Compound & Space group & Functional & Remark & Total magnetic moment per atom [Bohr magnetons per atom] \\
\hline
orthorhombic CoPtPdMn & Pmmm, orthorhombic & GGA-PBE & not the ground state & 1.5 \\
NaCl-type gadolinium bismuthide & - & GGA-PBEsol & - & 3.5 \\